DFT results

| Formula | Space group | Case | Theory | Remark | Formation energy [eV] |
|---|---|---|---|---|---|
| Sr6SeTe5 | C2/m, #12 | neutral Se-on-Te antisite (site 3 of 3), 36-atom cell, from the pure elements | TPSS | doubtful: it includes the strain energy of another functional's geometry | -0.59 |
| Ca2PtO4 | Cmmm | neutral Ca vacancy, 28-atom cell, from the pure elements | HSE06 | doubtful: it includes the strain energy of another functional's geometry | 8.89 |
| InBiSb2Te6 | P1, #1 | neutral vacant Te site (site 6 of 6), 30-atom cell, from the pure elements | r²SCAN+D4 | doubtful: it includes the strain energy of another functional's geometry | 1.78 |
| Cu3SiTe4 | I-42m, #121 | neutral vacant Si site, 32-atom cell, from the pure elements | PBEsol | - | 1.73 |
| SrNaAs | F-43m, #216 | neutral vacant Na site, 24-atom cell, from the pure elements | PBEsol | - | 2.04 |
| MgScAu4Al2 | R-3m | neutral Au-on-Al antisite, 32-atom cell, from the pure elements | PBEsol | - | 0.17 |
| NiCo8Zr3 | Cm, #8 | neutral vacant Co site (site 2 of 4), 36-atom cell, from the pure elements | BEEF-vdW | doubtful: it includes the strain energy of another functional's geometry | 1.85 |
| MoTi3Si4 | Cmc2_1, #36 | neutral vacant Mo site, 32-atom cell, from the pure elements | HSE06 | doubtful: it includes the strain energy of another functional's geometry | 1.68 |
| TlKS | P2_1/m, #11 | neutral K-on-Tl antisite, 36-atom cell, from the pure elements | r²SCAN | - | -0.93 |
| Ti2ZrScP2 | I4mm, #107 | neutral vacant P site (next to 4 Sc, 4 Ti and 1 Zr), 30-atom cell, from the pure elements | PET-MAD-S 1.6 (machine-learned potential) | - | 5.03 |
| RuCaO4 | I4_1, #80 | neutral native Ca interstitial, 24-atom cell, from the pure elements | HSE06 | doubtful: it includes the strain energy of another functional's geometry | -2.65 |
| NbCoAl5 | P4/mmm | neutral Al vacancy (11-fold site), 28-atom cell, from the pure elements | HSE06 | doubtful: it includes the strain energy of another functional's geometry | 1.56 |
| Zn4Cd2MgTe7 | R3m, #160 | neutral Mg-on-Zn antisite (site 1 of 4), 42-atom cell, from the pure elements | SevenNet-0 (machine-learned potential) | - | -0.85 |
| YInAl2N4 | I-4 | neutral N vacancy, 40-atom cell, from the pure elements | HSE06 | - | 3.49 |
| Rh4ZrHfMg2 | P4/mmm, #123 | neutral vacant Rh site, 32-atom cell, from the pure elements | r²SCAN+SOC | doubtful: it includes the strain energy of another functional's geometry | 2.67 |
| Cu3NiMg2 | R-3m, #166 | neutral Ni-on-Cu antisite, 24-atom cell, from the pure elements | rMS-RPBEl | doubtful: it includes the strain energy of another functional's geometry | 0.00 |
| Pt3CaP | Pm, #6 | neutral vacant Ca site, 30-atom cell, from the pure elements | r²SCAN | - | 3.62 |
| Pt5S2Se3Te5 | P3m1 | neutral Te vacancy (site 1 of 5), 60-atom cell, from the pure elements | MS-PBEl | doubtful: it includes the strain energy of another functional's geometry | 1.84 |
| TiWNb2C4 | R3m, #160 | neutral Ti-on-W antisite, 32-atom cell, from the pure elements | HSE06 | doubtful: it includes the strain energy of another functional's geometry | -2.89 |
| AlIn5Sb6 | P3m1, #156 | neutral vacant Sb site (site 2 of 6), 36-atom cell, from the pure elements | MACE-MPA-0 (machine-learned potential) | - | 1.59 |
| Co12Nb2P7 | P-6, #174 | neutral vacant P site (next to 7 Co and 2 Nb), 42-atom cell, from the pure elements | MACE-MPA-0 (machine-learned potential) | - | 3.31 |
| Ta2ZrC3 | C2/c, #15 | neutral H interstitial, 36-atom cell, from the pure elements | r²SCAN | - | 1.72 |
| Mg2Zn4S5Te | P3 | neutral Zn-on-Mg antisite (4-fold site), 36-atom cell, from the pure elements | SevenNet-0 (machine-learned potential) | - | 1.25 |
| LaCa6Te8 | I4/mmm, #139 | neutral H interstitial, 30-atom cell, from the pure elements | r²SCAN+SOC | doubtful: it includes the strain energy of another functional's geometry | 0.19 |
| Zn3Co2Sc3 | P-62m, #189 | neutral native Zn interstitial, 24-atom cell, from the pure elements | HSE06 | doubtful: it includes the strain energy of another functional's geometry | 0.13 |
| HgZn2S3 | R3 | neutral S vacancy (site 1 of 4), 24-atom cell, from the pure elements | PET-OMat-S (machine-learned potential) | - | 1.57 |
| Ga2Au2Sb | P6_3/mmc, #194 | neutral Sb-on-Au antisite, 30-atom cell, from the pure elements | HSE06 | doubtful: it includes the strain energy of another functional's geometry | 0.85 |
| IrMgP | Pnma, #62 | neutral H interstitial, 24-atom cell, from the pure elements | r²SCAN-L | doubtful: it includes the strain energy of another functional's geometry | 0.77 |
| InGa4N5 | Cm | neutral Ga vacancy (site 3 of 4), 30-atom cell, from the pure elements | r²SCAN | - | 7.33 |
| Ta5Nb6Pd | Immm | neutral Ta vacancy (site 2 of 3), 24-atom cell, from the pure elements | r²SCAN+D3(BJ) | - | 2.57 |
| Mo2V | I4/mmm, #139 | neutral H interstitial, 27-atom cell, Mo-rich | BEEF-vdW | doubtful: it includes the strain energy of another functional's geometry | 0.43 |
| AlCuIrTi | F-43m, #216 | neutral vacant Cu site, 32-atom cell, from the pure elements | r²SCAN+SOC | - | 0.30 |